Task: estimate the DFT-PBEsol result for LiRhSe2 (space group P-3m1) (at 8 GPa).
Answer: volume 15.7 Å³/atom

Task: estimate the PET-OMat-S (machine-learned potential) result for V₅Co₇ (space group C2/m).
Answer: volume 11.5 Å³/atom